Calculated properties

scandium tantalum oxide ScTaO4 [No. 30] | RPA@r2SCAN | configurational energy (P2/c ordering taken as zero) 19.75 meV atom⁻¹
InTaO4 [P21212] | DFT (PBEsol) | configurational energy (P2/c ordering taken as zero) 69.16 meV atom⁻¹
CaCuAuSn2 intermetallic [No. 1] | SOGGA (remark: doubtful: it includes the strain energy of another functional's geometry) | configurational energy (P2/c ordering taken as zero) 2.062 meV atom⁻¹
indium mercury telluride In4HgTe3 [No. 69] | DFT (PBEsol) (remark: doubtful) | configurational energy (P2/c ordering taken as zero) 47.20 meV atom⁻¹